Computed values

When Sc diffusion along the (11-22)[1-100] symmetric tilt grain boundary in hcp Ru is calculated with RPBE (remark: the same calculation in r2SCAN missed its lab check), the segregation energy from the Ru lattice interior, most stable bulk site as reference (negative = stable segregation) is -0.51 eV.